Calculated properties

crystal & system & method & remark & result \\
\hline
rs-MgO (16-f.u. supercell, 1 Mg replaced with Be) & (111) film at -1% biaxial strain, space group Cm, pseudocubic axes a ≤ b ≤ c & PBEsol on r²SCAN+rVV10 geometries & not checked against measurements & mean Z*$_{aa}$(Mg) 1.96 e; average Born dynamical charge of Mg along b 1.96 e; average dynamical effective charge of magnesium in the c direction 1.96 e; mean Z*$_{aa}$(Be) 2.05 e; average Born dynamical charge of Be along b 2.05 e; average dynamical effective charge of beryllium in the c direction 2.04 e \\
B1 MgO & (111) film clamped to the lattice of VN, space group R-3m, pseudocubic axes a ≤ b ≤ c & PBEsol on r²SCAN+rVV10 geometries & not checked against measurements & mean Z*$_{aa}$(Mg) 1.95 e; average Born dynamical charge of Mg along b 1.95 e; average dynamical effective charge of magnesium in the c direction 1.95 e; mean Z*$_{aa}$(O) -1.95 e; average Born dynamical charge of O along b -1.95 e; average dynamical effective charge of oxygen in the c direction -1.95 e \\